Computed values

ruthenium(0001) carrying a quarter monolayer of oxygen in hcp hollows, (2×2), band of the antisymmetric C-H stretch of CH3 bonded to Pt (4 modes per cell) at the reacting site after the step Pt(MeCp)Me3 → Pt(MeCp)Me2* + Me*, supercell cross-section 1.0 nm² by PBEsol (remark: such values missed their lab check in r2SCAN+rVV10; the product may have lower forms) => harmonic vibrational frequency (intensity-weighted average) 3013 cm⁻¹
free-standing (100) slab of tetragonal (P42/nmc) HfO$_2$ with 8 cation layers, 1 O removed from each face of the 37 Å² slab cell with 2 F added for each one, indexed using cell edges of 3.6, 3.6 and 5.2 Å by r²SCAN+rVV10 (remark: not checked against measurements; it may have no barrier to the lower form; only metastable; the k-mesh can miss a band edge) => ionization energy averaged over both surfaces 8.26 eV, electron affinity χ (two-surface average) 3.38 eV
α-phase Al$_2$O$_3$(0001), bare before modification, O replaced by 2 F, 0.7 per nm², recoil ejection of AlF from the surface, single trajectory, 15.34 eV kick to the whole AlF group along the outward normal (2 Al-O and 1 Al-F surface bonds, Al 1.63 Å below the topmost atom), 1.37 nm² surface cell at 0 K by r²SCAN molecular dynamics => outward z-displacement of AlF at time 6.76 fs 0.53 Å, outward z-displacement of AlF at time 13.87 fs 1.02 Å, outward z-displacement of AlF at time 23.78 fs 1.55 Å, outward z-displacement of AlF at time 35.99 fs 2.03 Å, outward z-displacement of AlF at time 52.59 fs 2.52 Å, outward z-displacement of AlF at time 74.12 fs 3.00 Å
zircon-type HfSiO$_4$, Si-site Cu (Cu$_\text{Si}$) by DD-RSH-CAM (remark: this method missed its lab check on levels) => zero-phonon line energy E$_{ZPL}$ for capture of an electron by the defect with charge -1 5.45 eV, d$_{FC}$ (electron capture, initial charge state -1) 1.25 eV, mean energy of the phonons coupled to electron capture by a center of charge -1 95 meV, lower bound on the Huang–Rhys factor S for electron capture in charge state -1 13.2, classical electron capture barrier ΔE$_b$ (initial charge -1) 3.54 eV, PL peak position for radiative electron capture by the -1 charge state 4.20 eV